Computed values

Calculations on a •N≡Al2Ga dangling bond with the N replaced by Se, near the interface of Si3N4 on polar-face Al0.25Ga0.75N (1.0 Å into the Al0.25Ga0.75N from interface 2, the N face, (000-1), of Al0.25Ga0.75N against Si3N4) with r2SCAN (remark: one site in one model; the carrier is trapped on other atoms nearby; its depth differs with its charge; the same calculation in HSE06 missed its lab check) yield an ε(+2/+1) − E_VBM, Al0.25Ga0.75N of 0.28 eV.

With TASK, we obtain for V_Ga near the SiO2/Al0.25Ga0.75N interface on the polar faces of Al0.25Ga0.75N (5.8 Å into the Al0.25Ga0.75N from interface 1, the metal face, (0001), of Al0.25Ga0.75N against SiO2, at a site bonded to 4 N) (remark: one site in one model; a metastable level in HSE06; the defect moves or rebonds away from this site; includes a wider rearrangement of the stack; not converged with the cell's size; an unsure charge correction; a broken-symmetry spin state; the same calculation in HSE06 missed its lab check) an ε(+3/+1) − E_VBM, Al0.25Ga0.75N of 0.24 eV.

Calculations on an O vacancy with 2 N in place of 2 O beside it near the interface of Al2O3 on Al0.25Ga0.75N(0001) (0.8 Å into the amorphous Al2O3 from interface 1, the Ga face, (0001), of Al0.25Ga0.75N against Al2O3) with HSE06 (remark: one site in one model; a metastable level; the glass itself may hold the carrier; this method missed its lab check) yield an ε(+3/+2) − E_VBM, Al0.25Ga0.75N of 0.84 eV and an ε(+2/+1) − E_VBM, Al0.25Ga0.75N of 0.22 eV.